{"compound": "Mg4Sn4Te3Se5", "space_group": "Cmm2", "method": "LDA", "remark": "doubtful: it includes the strain energy of another functional's geometry", "formation energy [eV per atom]": -0.6}
{"compound": "CuGeF4", "space_group": "C2/c", "system": "at 9 GPa", "method": "mBJ", "largest spin moment on one atom [μB]": 0.857}